Simulation summary

With r²SCAN, we obtain for an As dopant on a Ti site in C15 TiCo₂ (Fd3̄m) (substitution level 1/8) (remark: doubtful: the cells may be in different spin or electronic states, so their differences needn't come from the stated change) an average nearest-neighbor distance at the 16-coordinate dopant site of 2.808 Å.